Simulation summary

| compound | method | remark | result |
|---|---|---|---|
| (Al$_2$O$_3$)$_{0.5}$(La$_2$O$_3$)$_{0.36}$(Ta$_2$O$_5$)$_{0.14}$ glass | a learned potential | - | density 5.221 g/cm³; number density 72.15 atoms/nm³; mean coordination of the cations 5.58 |
| Ga$_{30}$As$_{25}$Se$_{14}$S$_{31}$ glass (at.%) | r²SCAN with HSE06's shift | a learned potential made the glass; this method failed a lab check: Tauc gap, between like materials | calculated Tauc gap 1.57 eV |